{"compound": "In6ScY5", "space_group": "Immm", "system": "(011) surface plane, outermost layer a half-occupied layer of Y, subsurface In, Y and In", "method": "r2SCAN", "isotropic surface stress f (tensile positive) [N/m]": 1.2}
{"compound": "Ba4Ta2O9", "space_group": "P63/m", "system": "(0001) surface, ending in half a plane of Ba over 3 O", "method": "r2SCAN", "isotropic surface stress f (tensile positive) [N/m]": 0.3}